{"compound": "ordered Pt3Si0.5Ge1.5", "space_group": "C2/m", "method": "MACE-MPA-0 (machine-learned potential)", "shear modulus (Hill average) [GPa]": 53.91, "Young's modulus (Hill average) [GPa]": 147.2, "highest zone-centre vibration of the computed cell [cm⁻¹]": 254.2, "energy of mixing from Pt3Ge2 and Pt3Si2 in the Cmcm structure [meV/atom]": 7.385, "Poisson's ratio (Hill average)": 0.365, "longitudinal speed of sound in a polycrystal [km/s]": 4.162}